Calculated properties

Task: estimate the r2SCAN (VASP, unrelaxed, k points: 4, spin orbit: False) result for substitutional Sn on Si site 3 of plane 3, with 4 Si nearest neighbors, in sample 2 of an amorphous Mo$_{0.33}$Si$_{0.67}$ contact to Si.
Answer: energy change on segregation from the bulk -0.16 eV and electron barrier height shift -0.01 eV

Task: estimate the r2SCAN (VASP, relaxed, k points: 4) result for As in a void of the film (site 3, with 3 Ti, 2 Ge and 2 Si as neighbours) at a contact of amorphous Ti0.50(Si,Ge)0.50 on Si0.5Ge0.5, sample 17.
Answer: energy change on segregation from the bulk -0.73 eV, electron barrier height shift 0.120 eV and dopant-induced volume change 14.0 Å^3

Task: estimate the HSE06+SOC result for an amorphous Ti$_{0.50}$(Si,Ge)0.50 contact to Si$_{0.5}$Ge$_{0.5}$ with B replacing Ge at film site 11 (neighbors: 6 Ti + 2 Si, sample 10).
Answer: energy change on segregation from the bulk -0.78 eV and electron barrier height shift -0.05 eV

Q: What does HSE06+SOC give for Se_Si at the a-Ti$_{0.50}$(Si,Ge)0.50/Si$_{0.5}$Ge$_{0.5}$ contact (wide sample 6, layer 3, site 3, nearest neighbors: 4 Si)?
A: The energy change on segregation from the bulk is -0.88 eV and the electron barrier height shift is -0.460 eV.

Q: What does HSE06+SOC give for C for Si in plane 3 (site 1, with 3 Ge and 1 Si as neighbours) at a contact of amorphous Ti0.50(Si,Ge)0.50 on Si0.5Ge0.5, sample 17?
A: The energy change on segregation from the bulk is -0.03 eV and the electron barrier height shift is -0.011 eV.

Q: What does HSE06 (our DFT code, unrelaxed, k points: 2) give for P for Si in plane 2 (site 1, with 3 Ge and 1 Si as neighbours) at a contact of amorphous Ni0.50(Si,Ge)0.50 on Si0.5Ge0.5, sample 4?
A: The energy change on segregation from the bulk is -1.12 eV and the electron barrier height shift is -0.412 eV.

Q: What does r2SCAN (VASP, relaxed, k points: 4, spin orbit: False) give for substitutional Sb on Si site 4 (3 Ti and 2 Si neighbors) in layer 2 of the a-Ti$_{0.50}$Si$_{0.50}$/Si interface (sample 11)?
A: The energy change on segregation from the bulk is -1.50 eV, the electron barrier height shift is -0.126 eV and the dopant-induced volume change is 6.63 Å^3.

Q: What does r2SCAN (VASP, relaxed, cells: 4, k points: 1) give for substitutional B on Si site 2 of plane 4, with 4 Si nearest neighbors, in sample 10 of an amorphous Ti$_{0.50}$Si$_{0.50}$ contact to Si?
A: The energy change on segregation from the bulk is -0.56 eV, the electron barrier height shift is 0.849 eV and the dopant-induced volume change is -10.8 Å^3.

Task: estimate the r2SCAN (our DFT code, unrelaxed, k points: 2, spin orbit: False) result for an amorphous Ti$_{0.62}$(Si,Ge)0.38 contact on Si$_{0.5}$Ge$_{0.5}$ (sample 3) with In in place of the plane-1 Si atom at site 1 (adjacent to 3 Ti, 2 Ge and 1 Si).
Answer: energy change on segregation from the bulk -0.54 eV and electron barrier height shift 0.027 eV

Task: estimate the r2SCAN (VASP, relaxed, k points: 4) result for the carbon interstitial at site 3 (1 Ti and 3 Si neighbours) in an amorphous Ti$_{0.50}$Si$_{0.50}$ contact layer on silicon (sample 1).
Answer: energy change on segregation from the bulk -0.08 eV, electron barrier height shift 0.018 eV and dopant-induced volume change 5.32 Å^3

Task: estimate the r2SCAN (VASP, unrelaxed, k points: 6) result for substitutional P on Si site 1 of plane 5, with 4 Si nearest neighbors, in sample 17 of an amorphous Ti$_{0.50}$Si$_{0.50}$ contact to Si.
Answer: energy change on segregation from the bulk -0.36 eV and electron barrier height shift -0.831 eV

Q: What does r2SCAN (VASP, unrelaxed, k points: 4, spin orbit: False) give for Sn for Ge in plane 2 (site 4, with 2 Ge and 2 Si as neighbours) at a contact of amorphous Ni0.50(Si,Ge)0.50 on Si0.5Ge0.5, sample 2?
A: The energy change on segregation from the bulk is -0.14 eV and the electron barrier height shift is -0.004 eV.

Task: estimate the HSE06+SOC result for substitutional As on Si site 1 of plane 4, with 4 Si nearest neighbors, in sample 3 of an amorphous Pt$_{0.50}$Si$_{0.50}$ contact to Si.
Answer: energy change on segregation from the bulk -0.91 eV and electron barrier height shift -1.009 eV

Q: What does r2SCAN (our DFT code, on VASP's structure) give for the Si$_{0.5}$Ge$_{0.5}$/amorphous Ti$_{0.50}$(Si,Ge)0.50 interface (sample 3) with Ga in place of Si at site 2 of layer 2 (neighboring atoms: 2 Ge and 2 Si)?
A: The energy change on segregation from the bulk is -0.4 eV and the electron barrier height shift is 0.180 eV.

Q: What does HSE06+SOC give for a-Ti$_{0.33}$(Si,Ge)0.67/Si$_{0.5}$Ge$_{0.5}$ interface model 4 with S_Ge in plane 5 (site 3, first shell of 1 Ge and 3 Si)?
A: The energy change on segregation from the bulk is -0.32 eV and the electron barrier height shift is -0.476 eV.

Q: What does r2SCAN (VASP, relaxed, k points: 4) give for substitutional Ga on Si site 2 of plane 5, with 4 Si nearest neighbors, in sample 1 of an amorphous Ti$_{0.50}$Si$_{0.50}$ contact to Si?
A: The energy change on segregation from the bulk is -0.58 eV, the electron barrier height shift is 0.795 eV and the dopant-induced volume change is 0.842 Å^3.